DFT results

Compound & Space group & Case & Method & Strain energy [meV/atom] & σ (uniaxial, tension positive) [GPa] \\
\hline
CdHgZn$_{2}$S$_{4}$ & R3m & uniaxial strain ε = -1.5% along [11-20] & DFT (r2SCAN) & 0.986 & -0.942 \\